r²SCAN+rVV10 run on Nb2Ni2Si3 in Cmcm, partner: Cu(111), face: (0 1 0) finished: work of adhesion to Cu(111) by r2SCAN+rVV10 = 2.98 J/m²